| compound | space group | method | remark | energy of the lowest plasmon for the best-conducting or the mean polarisation [eV] |
|---|---|---|---|---|
| Y₃Be₂Si₄ | P6̄2m | r²SCAN, for the best-conducting or the mean polarisation | above a zero of ε1 at 0.88 eV that is too damped to count | 15.99 |